Computed values

* Rb3InS3 (space group C2/m): r2SCAN+rVV10 energy released on O2 uptake 5.21 eV per molecule, first-step O2 uptake by mass 13.7 %
* Hg2 Mg1 (space group #62): r²SCAN energy released on O2 uptake 10.99 eV per molecule, first-step O2 uptake by mass 3.8 %
* Au3 Cu1 S2 (space group #15): r²SCAN (remark: the crystal is unstable) energy released on O2 uptake 3.43 eV per molecule
* cubic zinc thioindate: r2SCAN+rVV10 energy released on O2 uptake 4.01 eV per molecule, first-step O2 uptake by mass 45.4 %
* In1 K1 S6 Sn2 (space group #12): r2SCAN+rVV10 (remark: the crystal is unstable) energy released on O2 uptake 4.65 eV per molecule
* Eu3(PO4)2 (space group R-3m), species: O2: a search for the first reaction (r2SCAN), in part estimated by learned potentials energy released on O2 uptake 6.82 eV per molecule, first-step O2 uptake by mass 1.6 %
* ordered AgIn0.5Ga0.5S2 (space group #82): r2SCAN+rVV10 energy released on O2 uptake 4.21 eV per molecule, first-step O2 uptake by mass 4.5 %
* As2 Cd2 Sr1 (space group #164): r2SCAN+rVV10 energy released on O2 uptake 5.84 eV per molecule, first-step O2 uptake by mass 9.2 %
* ErPdPt2 (space group P4/mmm), species: O2, start: crystal: PBE energy released on O2 uptake 7.11 eV per molecule, first-step O2 uptake by mass 1.2 %
* Nb2 S11 Tl4 (space group #5): r2SCAN+rVV10 (remark: the crystal is unstable) energy released on O2 uptake 5.18 eV per molecule
* S3 Sn1 Tl2 (space group #12): r2SCAN+rVV10 (remark: the crystal is unstable) energy released on O2 uptake 4.23 eV per molecule
* chalcopyrite zinc germanium dinitride: r²SCAN energy released on O2 uptake 5.03 eV per molecule, first-step O2 uptake by mass 28.9 %
* Nb1 S4 Tl3 (space group #217): r2SCAN+rVV10 energy released on O2 uptake 4.88 eV per molecule, first-step O2 uptake by mass 2.7 %
* Hg2SnS4 (space group I-4): r²SCAN (remark: the crystal is unstable) energy released on O2 uptake 4.43 eV per molecule
* As1 P1 Pt1 (space group #198): r²SCAN (remark: the crystal is unstable) energy released on O2 uptake 5.10 eV per molecule
* chalcopyrite copper thiogallate: r²SCAN energy released on O2 uptake 3.98 eV per molecule, first-step O2 uptake by mass 6.1 %
* β-gold monoselenide (space group #12): r2SCAN+rVV10 (remark: the crystal is unstable) energy released on O2 uptake 2.14 eV per molecule
* As2 K2 Ni1 (space group #63): r2SCAN+rVV10 energy released on O2 uptake 6.58 eV per molecule, first-step O2 uptake by mass 4.2 %
* wurtzite mercury(II) telluride: r2SCAN+rVV10 energy released on O2 uptake 3.05 eV per molecule, first-step O2 uptake by mass 9.7 %
* trirubidium arsenide (space group #194): r2SCAN+rVV10 energy released on O2 uptake 6.97 eV per molecule, first-step O2 uptake by mass 14.5 %
* vulcanite CuTe (space group Pmmn): r2SCAN+rVV10 energy released on O2 uptake 3.30 eV per molecule, first-step O2 uptake by mass 7.2 %
* Cs3Sb2Te3 (space group R3): r2SCAN+rVV10 (remark: the crystal is unstable) energy released on O2 uptake 5.51 eV per molecule
* P1 S6 Tl3 (space group #1): r²SCAN (remark: the crystal is unstable) energy released on O2 uptake 5.24 eV per molecule
* La1 O6 Ta2 (space group #65), species: O2: r²SCAN energy released on O2 uptake 8.79 eV per molecule, first-step O2 uptake by mass 1.3 %
* Cu1 In1 K2 P2 (space group #72): r2SCAN+rVV10 (remark: the crystal is unstable) energy released on O2 uptake 9.66 eV per molecule
* Bi1 Ge1 K1 S4 (space group #14): r2SCAN+rVV10 energy released on O2 uptake 4.45 eV per molecule, first-step O2 uptake by mass 14.3 %
* thallium tetrathiophosphate (space group #173): r²SCAN (remark: the crystal is unstable) energy released on O2 uptake 4.85 eV per molecule
* Li3Cu2Ga5Se10 (space group C222): r2SCAN+rVV10 (remark: the crystal is unstable) energy released on O2 uptake 4.97 eV per molecule
* Cs1 Cu3 Se2 (space group #12): r²SCAN (remark: the crystal is unstable) energy released on O2 uptake 3.27 eV per molecule
* As1 Hg1 K1 (space group #194): r2SCAN+rVV10 energy released on O2 uptake 5.78 eV per molecule, first-step O2 uptake by mass 3.8 %
* In2 Na5 Te6 (space group #36): r2SCAN+rVV10 energy released on O2 uptake 4.81 eV per molecule, first-step O2 uptake by mass 5.8 %
* Ge1 Hg2 S4 (space group #82): r2SCAN+rVV10 (remark: the crystal is unstable) energy released on O2 uptake 4.55 eV per molecule